First-principles data

According to HSE06, Ga1 Ni2 Y2 [No. 71] has a minimum optical phonon frequency ω_min at the Γ point (imaginary modes negative) of 124.7 cm⁻¹.